First-principles data

| crystal | space group | method | enthalpy of formation [eV atom⁻¹] |
|---|---|---|---|
| MgFeMoO4 | Imma, No. 74 | r2SCAN+U | -2.18 |
| K4Nb2W3O16 | Fmm2, No. 42 | DFT-r2SCAN | -2.48 |
| Ca5Al2As2S5 | P3m1, No. 156 | DFT-r2SCAN | -1.89 |
| CrVS4 | C2/m, No. 12 | DFT-r2SCAN | -0.86 |
| CsH4F5 | Fdd2, No. 43 | DFT-r2SCAN | -1.99 |
| PbBeF4 | Cmcm | HSE06+D3 | -2.90 |
| GeH3I | Cmc21, No. 36 | rev-vdW-DF2 | 0.01 |
| Y3Rh2Si3 | Cmcm, No. 63 | DFT-r2SCAN | -1.06 |
| CuTcOCl3 | Pmmn, No. 59 | r2SCAN+rVV10 | -0.99 |
| RbPoF5 | Ima2 | DFT-r2SCAN | -2.61 |
| MgTiOsPt | F-43m, No. 216 | DFT-PBE | -0.56 |
| TlYBeBr7 | P-3, No. 147 | r2SCAN+rVV10 | -1.36 |